Computed values

- Ti<sub>2</sub>HgCl<sub>4</sub> in C2/m, bromine substituting for chlorine (Br<sub>Cl</sub>) (site 2 of 2), 12.5% Br substitution: DFT-LDA (remark: doubtful: the cells may differ in a second way, such as a distortion that only some of them made, so their differences needn't come from the stated change) theoretical electronic gap between occupied and empty levels 0.179 eV
- Hf<sub>3</sub>Se<sub>2</sub>, two-dimensional crystal: HSE06 hybrid DFT theoretical electronic gap between occupied and empty levels 0.000 eV
- titanium disulphide (TiS<sub>2</sub>) in I4<sub>1</sub>/amd: HSE06 hybrid DFT theoretical electronic gap between occupied and empty levels 0.090 eV
- ordered Ga<sub>0.25</sub>Al<sub>0.75</sub>As in I-42m, neutral gallium antisite on the aluminum site (Ga<sub>Al</sub>) (site 2 of 2), periodic cell with 32 atoms: TM theoretical electronic gap between occupied and empty levels 1.445 eV
- NaCl-type stannous selenide, germanium substituting for selenium (Ge<sub>Se</sub>), sublattice concentration 1/16: HSE06 hybrid DFT theoretical electronic gap between occupied and empty levels 0.000 eV
- pseudo-hollandite TlCr<sub>5</sub>S<sub>8</sub>, neutral sulfur vacancy (V<sub>S</sub>) (site 2 of 4), periodic cell with 28 atoms: DFT (PBEsol) (remark: not the ground state; doubtful: it relaxed to a cell whose proportions differ from the given one's by over 8%) theoretical electronic gap between occupied and empty levels 0.000 eV
- cubic boron monophosphide, iron substituting for boron (Fe<sub>B</sub>), sublattice concentration 1/27: DFT (PBEsol) theoretical electronic gap between occupied and empty levels 0.000 eV
- β-MoSi2 in P6222, V substituting for Si, 1 in 18: r2SCAN+D3(BJ) (remark: doubtful: the moment doesn't fit the electron count, so bands are partly filled on this k-mesh) theoretical electronic gap between occupied and empty levels 0.000 eV
- Li2US3 in C2/m: r2SCAN meta-GGA theoretical electronic gap between occupied and empty levels 0.000 eV
- Ge<sub>11</sub>C in C2, neutral interstitial germanium (Ge<sub>i</sub>), periodic cell with 24 atoms: HSE06 hybrid DFT theoretical electronic gap between occupied and empty levels 0.000 eV
- silver tetracyanoborate (AgBC<sub>4</sub>N<sub>4</sub>) in P-43m, zinc substituting for nitrogen (Zn<sub>N</sub>), sublattice concentration 1/16: DFT-LDA theoretical electronic gap between occupied and empty levels 0.390 eV
- MgNi<sub>2</sub>IrO<sub>6</sub> in R3, cobalt substituting for nickel (Co<sub>Ni</sub>) (site 1 of 2), sublattice concentration 1/8: r2SCAN meta-GGA (remark: doubtful) theoretical electronic gap between occupied and empty levels 0.000 eV
- AlB<sub>3</sub>P<sub>3</sub>As in Pm, neutral arsenic vacancy (V<sub>As</sub>), periodic cell with 32 atoms: HSE06 hybrid DFT theoretical electronic gap between occupied and empty levels 0.000 eV, net magnetic moment of the simulation cell (spin only) 1 μB, maximum local spin moment 0.266 μB
- Ca2RuAgO6 in R3, K substituting for Ca (site 1 of 2), 1 in 14: DFT (PBEsol) theoretical electronic gap between occupied and empty levels 0.000 eV
- MgCu<sub>2</sub>SnTe<sub>4</sub> in I-42m: r2SCAN+rVV10 theoretical electronic gap between occupied and empty levels 0.400 eV
- ordered HgS<sub>0.5</sub>Se<sub>0.25</sub>Te<sub>0.25</sub> in I-42m, bismuth substituting for tellurium (Bi<sub>Te</sub>), sublattice concentration 1/4: HSE03 (remark: doubtful: the moment doesn't fit the electron count, so bands are partly filled on this k-mesh) theoretical electronic gap between occupied and empty levels 0.000 eV, net magnetic moment of the simulation cell (spin only) 0.750 μB, maximum local spin moment 0.220 μB
- Bi<sub>2</sub>InSb<sub>3</sub>Te<sub>9</sub> in P3m1, neutral interstitial antimony (Sb<sub>i</sub>), periodic cell with 45 atoms: vdW-DF3-opt1 (remark: doubtful: a label or description may not fit the structure that was computed) theoretical electronic gap between occupied and empty levels 0.000 eV
- Ta<sub>3</sub>Al<sub>2</sub>C in P4<sub>1</sub>32, silicon substituting for carbon (Si<sub>C</sub>), sublattice concentration 1/4: HSE06 hybrid DFT theoretical electronic gap between occupied and empty levels 0.000 eV
- ordered Hg<sub>0.75</sub>Zn<sub>0.25</sub>Se<sub>0.5</sub>Te<sub>0.5</sub> in Pm: vdW-DF3-opt2 theoretical electronic gap between occupied and empty levels 0.000 eV
- copper zinc tin selenide (Cu<sub>2</sub>ZnSnSe<sub>4</sub>) in I-42m, platinum substituting for tin (Pt<sub>Sn</sub>), sublattice concentration 1/4: DFT (PBEsol) theoretical electronic gap between occupied and empty levels 0.000 eV
- Li<sub>4</sub>MoO<sub>5</sub> in P-1, phosphorus substituting for oxygen (P<sub>O</sub>) (site 2 of 5), sublattice concentration 1/20: DD-PBE0 theoretical electronic gap between occupied and empty levels 2.210 eV, net magnetic moment of the simulation cell (spin only) 1 μB
- ordered In<sub>0.25</sub>Ga<sub>0.75</sub>As<sub>0.375</sub>Sb<sub>0.625</sub> in Fmm2, neutral interstitial antimony (Sb<sub>i</sub>), periodic cell with 32 atoms: HSE06 hybrid DFT theoretical electronic gap between occupied and empty levels 0.000 eV
- Ag<sub>4</sub>InBi in F-43m, neutral indium antisite on the bismuth site (In<sub>Bi</sub>), periodic cell with 24 atoms: HSE06 hybrid DFT theoretical electronic gap between occupied and empty levels 0.000 eV
- Sn<sub>7</sub>ZnO<sub>8</sub> in Amm2, copper substituting for tin (Cu<sub>Sn</sub>) (site 2 of 5), sublattice concentration 1/14: PBEsol+D3(BJ) theoretical electronic gap between occupied and empty levels 0.000 eV